Simulation summary

Within harmonic transition-state theory on RPBE//rev-vdW-DF2, the reaction CH3C(CH)CH* → CH3CCH* + CH* on Mo(321) is found to have a base-10 logarithm of the forward reaction rate constant in s⁻¹ at 200 °C of 4.7, a base-10 logarithm of the forward reaction rate constant in s⁻¹ at 300 °C of 6.1, a base-10 logarithm of the forward reaction rate constant in s⁻¹ at 400 °C of 7.2 and a base-10 logarithm of the per-site reverse rate constant in s⁻¹ at 300 °C and unit coverages of 1.6.
Within harmonic transition-state theory on optB88-vdW//rev-vdW-DF2, the reaction Ru(EtCp)2* → Ru(cyclo[C(CHCH3)CHCHCHCH])(EtCp)* + H* on Ru(0001) precovered with 0.6 (EtCp) per nm² (simulation cell of 1.59 nm² in the surface plane) (remark: the same calculation in rev-vdW-DF2 missed its lab check on clean surfaces' barriers; may be too fast, as any rise to the separated fragments isn't counted) is found to have a base-10 logarithm of the forward reaction rate constant in s⁻¹ at 200 °C of 7.5, a base-10 logarithm of the forward reaction rate constant in s⁻¹ at 300 °C of 8.4 and a base-10 logarithm of the forward reaction rate constant in s⁻¹ at 400 °C of 9.1.
Within harmonic transition-state theory on r2SCAN+rVV10//rev-vdW-DF2, dissociation of adsorbed C₂H₂ into 2 adsorbed CH on Rh(111) at a C precoverage of 4.0 nm⁻² (simulation cell of 1.01 nm² in the surface plane) (remark: the same calculation in rev-vdW-DF2 missed its lab check on clean surfaces' barriers; the barrier may be far too high, as the top wasn't joined to the reactant; no saddle, as the path falls straight to the products; the slab's lower magnetic state isn't used) is found to have a base-10 logarithm of the forward reaction rate constant in s⁻¹ at 200 °C of 5.4, a base-10 logarithm of the forward reaction rate constant in s⁻¹ at 300 °C of 6.7, a base-10 logarithm of the forward reaction rate constant in s⁻¹ at 400 °C of 7.6 and a base-10 logarithm of the per-site reverse rate constant in s⁻¹ at 300 °C and unit coverages of 4.3.